Calculated properties

- Re-substituted InGaZnO4 (R3m, 11.1% of the In sublattice, 1.4×10²¹ cm⁻³), Ga/Zn layer-ordered crystal, periodic neutral dopants, pristine r2SCAN cell, no SOC: TASK on r²SCAN geometries (remark: not checked against measurements) mean energy of the minority-spin Re d level in the conduction band above the valence band edge 4.22 eV, E − EV at the bottom of the minority-spin Re d conduction-band level 4.11 eV, E_top of the minority-spin Re d conduction-band level − E_VBM 4.44 eV, occupancy of the minority-spin Re d level in the conduction band 0.0 %, share on Re of the minority-spin Re d level in the conduction band 76 %